* Hf2TaNbGe2 (Immm), (100) surface, 3.8 Å film: PBEsol work function 4.02 eV
* CaPtH4 (calcium platinum hydride) (Immm), (100) surface, 7.7 Å film: GLLB-SC computed lowest direct band-gap energy E_dir 3.801 eV
* SrCa2Te3 (Immm), (010) surface, 16.1 Å film: LDA (remark: doubtful: it includes the strain energy of another functional's geometry) specific surface energy 0.40 J/m²
* Co4PdNi intermetallic (P-6m2), (11-20) surface, 6.3 Å film: PBEsol specific surface energy 2.54 J/m²
* Sr2OPo (P4/nmm), (100) surface, 9.6 Å film: LDA computed lowest direct band-gap energy E_dir 1.206 eV
* AlGa2BAs4 (Cm), (010) surface, 9.6 Å film: LDA conduction band minimum below the vacuum level 4.43 eV
* Zr4GaSb (zirconium gallium antimonide) (P4/mcc), zinc substituting for gallium, 1 in 4: PBEsol substitution energy E_sub 1.08 eV
* Zr3HfSb2P2 (P3m1), (11-20) surface, 5.7 Å film: HSE06 (remark: doubtful: it includes the strain energy of another functional's geometry) specific surface energy 1.59 J/m²
* NaLuSe2 (sodium lutetium selenide) (R-3m), (10-10) surface, 10.4 Å film: MACE-MPA-0 (machine-learned potential) specific surface energy 1.11 J/m²
* MgPb2S3 (Immm), neutral Pb vacancy, 30-atom cell: r²SCAN computed maximum bandgap in the neighbourhood of the Fermi energy 1.229 eV, computed energy gap between occupied and unoccupied states 0.000 eV
* Pt3In intermetallic (P63/mmc): r²SCAN ΔHf -0.38 eV per atom
* Au3Ag2In2 intermetallic (P-1), (001) surface, 6.6 Å film: r²SCAN (remark: doubtful) electronic density of states near the Fermi level (within about 0.2 eV) 0.365 states/eV per atom